DFT results

## lithium peroxide (P-62m)
r²SCAN, of the electrons alone, at long wavelengths results
RI: 1.655
optical anisotropy Δn: 0.305

## cadmium selenocyanate (P2₁/c)
r²SCAN, of the electrons alone, at long wavelengths results
RI: 1.963
optical anisotropy Δn: 0.377

## TaO(AsO₄) (P4/n)
r²SCAN, of the electrons alone, at long wavelengths results
RI: 2.004
optical anisotropy Δn: 0.028

## Cs₂BiReO₆ (Fm-3m)
r²SCAN, of the electrons alone, at long wavelengths results
RI: 2.448
optical anisotropy Δn: 0.000

## CsIF (I4/mmm)
r²SCAN, of the electrons alone, at long wavelengths results
RI: 1.725
optical anisotropy Δn: 0.373

## potassium triniobate (Cmcm)
r²SCAN, of the electrons alone, at long wavelengths results
RI: 1.969
optical anisotropy Δn: 0.224

## Na₂Sb(AsF₆)F₆ (P312)
r²SCAN, of the electrons alone, at long wavelengths results
RI: 1.371
optical anisotropy Δn: 0.002

## RbK₂ScV₂O₈ (P-3m1)
r²SCAN, of the electrons alone, at long wavelengths results
RI: 1.834
optical anisotropy Δn: 0.035

## TlAuTe (P2₁3)
r²SCAN, of the electrons alone, at long wavelengths results
RI: 4.240
optical anisotropy Δn: 0.000

## Bi₄MgNb₂O₁₂ (Fmm2)
r²SCAN, of the electrons alone, at long wavelengths results
RI: 2.310
optical anisotropy Δn: 0.087

## RbNa₃Mg₄F₁₂ (Cmcm)
PBEsol, of the electrons alone, at long wavelengths results
RI: 1.433
optical anisotropy Δn: 0.001

## Sr3W2O9 (R-3c)
r²SCAN, of the electrons alone, at long wavelengths results
RI: 1.959
optical anisotropy Δn: 0.004

## arsenopyrite-type FeAsSe
r²SCAN, of the electrons alone results
RI: 4.801
optical anisotropy Δn: 0.064

## La3AlO6 (Cmc21)
r²SCAN, of the electrons alone, at long wavelengths results
RI: 1.974
optical anisotropy Δn: 0.018

## Rb₂Th₂P₃F (R-3m)
r²SCAN, of the electrons alone, at long wavelengths results
RI: 2.710
optical anisotropy Δn: 0.949

## NaLiZnS2 (P3m1)
r²SCAN, of the electrons alone results
RI: 2.084

## perovskite calcium tin oxide
r²SCAN, of the electrons alone, at long wavelengths results
RI: 1.984
optical anisotropy Δn: 0.011

## cesium lanthanum sulfate (P2₁/c)
r²SCAN, of the electrons alone, at long wavelengths results
RI: 1.626
optical anisotropy Δn: 0.096

## defect chalcopyrite HgGa2S4 (I-4)
r²SCAN, of the electrons alone, at long wavelengths results
RI: 2.464
optical anisotropy Δn: 0.064
lab value: refractive index 2.6592 (at 549.5 nm, in the basal plane, 298 K), size of the birefringence 0.06 (defect chalcopyrite, approximate)

## sodium hexafluoroyttrate (R3)
r²SCAN, of the electrons alone, at long wavelengths results
RI: 1.383
optical anisotropy Δn: 0.006

## LaScN₂ (R-3m)
r²SCAN, of the electrons alone, at long wavelengths results
RI: 3.505
optical anisotropy Δn: 0.224

## cubic K2LiAlF6 (Fm-3m)
r²SCAN, of the electrons alone, at long wavelengths results
RI: 1.424
optical anisotropy Δn: 0.000
lab value: K2LiAlF6 (phase not stated): refractive index 1.39 (single crystal, at 589 nm, along c)

## CaAl₂C₂ (P-3m1)
PBEsol, of the electrons alone, at long wavelengths results
RI: 3.014
optical anisotropy Δn: 0.165

## ZrGeTe4 (Cmc21)
r²SCAN, of the electrons alone, at long wavelengths results
RI: 3.670
optical anisotropy Δn: 0.785

## Ca₅Ti₂As₆ (Pbam)
r²SCAN, of the electrons alone, at long wavelengths results
RI: 3.078
optical anisotropy Δn: 0.183

## strontium peroxide (I4/mmm)
r²SCAN, of the electrons alone, at long wavelengths results
RI: 1.761
optical anisotropy Δn: 0.082

## double perovskite Rb₂NaInF₆
r²SCAN, of the electrons alone, at long wavelengths results
RI: 1.450
optical anisotropy Δn: 0.000

## LiSbSe₂ (R-3m)
r²SCAN, of the electrons alone, at long wavelengths results
RI: 3.519
optical anisotropy Δn: 0.848

## Sc₃Ga₅O₁₂ (Ia-3d)
r²SCAN, of the electrons alone, at long wavelengths results
RI: 2.046
optical anisotropy Δn: 0.000

## LiF (Cmc21)
r²SCAN, of the electrons alone, at long wavelengths results
RI: 1.348
optical anisotropy Δn: 0.005
lab value: LiF (Fm-3m): refractive index 1.392 (at 632.8 nm)

## CaB3O5F (P21)
r²SCAN, of the electrons alone, at long wavelengths results
RI: 1.577
optical anisotropy Δn: 0.106

## Li₂MgBr₄ (Pmn2₁)
r²SCAN, of the electrons alone, at long wavelengths results
RI: 1.633
optical anisotropy Δn: 0.011